r2SCAN+D3(BJ) predicts that a 2D form of Sn2S3Se (P-1, #2) (2L) has an effective mass of electrons of 0.35 m0. HSE06 predicts that Tl2MgSiTe4 (I-42m, #121) has an effective mass of electrons of 0.40 m0. LDA gives a 2D form of Tl2O (R-3m, #166) (2L) an effective mass of electrons of 0.10 m0. mBEEF gives PbTi2O5 (Pmmn) (remark: doubtful) an effective mass of electrons of 1.60 m0. LDA+U+SOC predicts that TaFePb2O6 (I4/m, #87) (remark: not the ground state; doubtful) has an effective mass of electrons of 0.90 m0. MS-PBEl gives NiPt2Ti3Si3 (P3m1, #156) an effective mass of electrons of 1.78 m0. r2SCAN+SOC predicts that BiHgBaNa (F-43m, #216) has an effective mass of electrons of 0.28 m0. vdW-DF3-opt2 predicts that Ag3K3Sb2 (R-3m, #166) has an effective mass of electrons of 0.24 m0. rVV10 predicts that a 2D form of Bi2Sb2STe5 (P2/m, #10) (1L) has an effective mass of electrons of 0.10 m0. r2SCAN predicts that AgLiCs2Br2Cl2 (Pmm2, #25) has an effective mass of electrons of 0.39 m0. HSE06+D3 gives a sheet of KPb2C2O6F (P63/mmc) (2 layers) an effective mass of electrons of 1.00 m0. r2SCAN gives Rb2Cd2SSe2 (C2/m) an effective mass of electrons of 0.24 m0. rVV10 gives a 2D form of Sb2SSe2 (R3m, #160) (2L) (remark: doubtful: the gap is so narrow that the bands may be inverted) an effective mass of electrons of 0.12 m0. mBEEF predicts that AgP3O8 (C2/m, #12) has an effective mass of electrons of 0.60 m0. LDA predicts that a 2D form of HgHI (P1, #1) (1L) has an effective mass of electrons of 0.49 m0. optB88-vdW predicts that Al4InAsPSb3 (Cm, #8) (remark: doubtful) has an effective mass of electrons of 0.23 m0. LDA predicts that CuLiMgSiSTe3 (P1, #1) has an effective mass of electrons of 0.33 m0. r2SCAN+rVV10 gives MnV2Br6 (C2/m, #12) (remark: not the ground state; doubtful) an effective mass of electrons of 1.60 m0. rVV10 predicts that GeS2 (P21/c, #14) has an effective mass of electrons of 0.64 m0. r2SCAN+D3(BJ) gives Li2TeCl6 (P-31m) an effective mass of electrons of 1.10 m0. r2SCAN gives MnLiNaI3Br (P1, #1) (remark: doubtful) an effective mass of electrons of 7.73 m0. HSE12s predicts that Mg6S5Se (C2/m, #12) (remark: doubtful) has an effective mass of electrons of 0.33 m0. r2SCAN gives K4TlInCl6 (C2/m) (remark: doubtful) an effective mass of electrons of 1.09 m0. LAK predicts that Al3Ga2PSb4 (C2, #5) has an effective mass of electrons of 0.20 m0.